Computed values

monoclinic HfO2 [P21/c], N on O's site next to interstitial H, on the O site with 4 Hf neighbours at a mean 2.20 Å, net spin 1 μB at charge -1 and 0 μB at charge -2, in a metastable form at charge -1 / DD-r2SCAN (remark: one charge is never the lowest (negative U); the pair isn't bound at some charges; such values missed their lab check) / vertical optical emission energy, conduction band to defect, charge -1 before capture: 1.16 eV / vertical optical ionization energy, electron to the conduction band, initial charge state -2: 5.01 eV